Computed values

Compound, Symmetry, Case, Method, Remark, Result, measured
AlGaPAs, "Pmc2₁, no. 26", +2.4% [001]/[010] shear strain, GGA-PBEsol, -, hole effective mass mh* harmonically averaged over directions 0.262 mₑ; strain energy 1.371 meV per atom; shear stress τ 0.850 GPa, -
HfSnSSe3, -, "sheet, +3% biaxial strain in its plane", r²SCAN, doubtful, E_vac − E_CBM 5.88 eV, -
Ba₃NiRuO₆, "C2/c, no. 15", -, PBE+U, -, magnetic moment per atom 0.00 μB per atom, -
BaCaTi₂O₆, "P4mm, no. 99", -, PBEsol+U, -, theoretical smallest direct gap 2.294 eV, -
ThRh2Si2, I4/mmm, "+2.4% biaxial strain in the (100) plane, other dimensions held", r²SCAN, without LO-TO splitting, highest-frequency Γ mode without LO–TO splitting 343 1/cm, -
Cu₂O, "Pn-3m, no. 224", -, GGA-PBEsol, without LO-TO splitting, highest-frequency Γ mode without LO–TO splitting 654 1/cm, highest zone-centre phonon 79 meV (Γ4- (Γ15-) mode)
Li₂PbPSb, "P4mm, no. 99", -, PET-MAD-S 1.6 (machine-learned potential), -, elastic tensor component C44 1.51 GPa; Voigt-Reuss-Hill Poisson ratio ν_VRH 0.404, -
GaAl2F9, P-3m1, -, GGA-PBE, -, mean atomic volume 12.7 Å3/atom, -
Al₂PAs, "Cm, no. 8", (001) plane strained biaxially by -0.8%, GGA-PBE, -, hole effective mass mh* harmonically averaged over directions 0.298 mₑ; strain energy 1.547 meV per atom; average of the two in-plane principal stresses (tension taken as positive) -1.373 GPa, -
MgZnO₂, "R-3m, no. 166", uniaxial strain ∥ [0001]: -3%, GGA-PBEsol, -, strain energy 7.448 meV per atom; applied uniaxial stress (σ > 0 for tension) -8.040 GPa, -
Cu₂GaBTe₄, "I-4, no. 82", -, r²SCAN, -, hole effective mass mh* harmonically averaged over directions 0.259 mₑ, -
Mg₅Se₂Te₃, "R3m, no. 160", -, GGA-PBE, -, E_f -1.00 eV/atom, -